Calculated properties

Within r²SCAN+rVV10, Au3Sn (Pmmn) is found to have a volume per atom of 18.8 A^3/atom.